First-principles data

At the r2SCAN+rVV10 level, the reaction Zn(CH3)2(g) → ZnCH3* + CH3* (dissociative adsorption) at the two atoms of one dimer (bare As and bare As) on clean GaAs(001)-c(4×4)β (the dimer is the middle one of its block, 1.28 nm² cell) (remark: other bonds change too) shows a Zn-As internuclear distance across the new bond in the optimized product structure of 2.60 Å and a C-As internuclear distance across the new bond in the optimized product structure of 1.96 Å.